crystal  symmetry  system  method  magnetization M [μB/atom]
hexagonal TaMoCo6  #187  same cell size and shape as TaMoRh6  HSE06  1.5
orthorhombic Co10TiAl  #44  -  GGA-PBEsol  0.9
monoclinic Sr2MnZnO2Te2  #8  -  HSE06  0.0
cubic Nb4Rh4Bi3Sb  #215  -  optB88-vdW  0.0
trigonal Fe7Al2  #164  -  r²SCAN  1.9
NbRhCo4  F-43m  -  LDA  0.7
hexagonal WVS2Se2  #187  -  r²SCAN+D3(BJ)+SOC  0.2
tetragonal Ti6Co4CuAg  #139  -  GGA-PBEsol  0.3